First-principles data

When Pt<sub>5</sub>Co<sub>4</sub>Fe in Pmmm, no. 47 is calculated with DFT-PBEsol, the density of states within about 0.4 eV of the Fermi energy is 1.126 states/eV per atom, the spin polarisation in the vicinity of the Fermi level is -51.00 % and the largest on-site spin moment is 2.881 μ_B. When a neutral Zn-on-Ag antisite in Ag3Zn3In in P63/m (28-atom cell) is calculated with DFT-PBEsol (remark: doubtful), the density of states within about 0.4 eV of the Fermi energy is 0.231 states/eV per atom.